Sc₂S (P3̄m1)
functional: MACE-MPA-0 (machine-learned potential)
ΔH_f: -1.2 eV atom⁻¹

ordered Ga₀.₅Al₀.₅N (Cm)
functional: HISS
average volume per atom: 11 Å3/atom

AuGeBi (P3m1)
functional: LDA
electronic DOS in a window of about ±0.2 eV centered on the Fermi energy: 0.448 states/eV per atom
avg. Fermi velocity v_F: 11.19 10⁵ m/s

Au₃Ag (I4/mmm)
functional: GGA-PBEsol
electron-phonon resistivity at 300 K: 3 μΩ-cm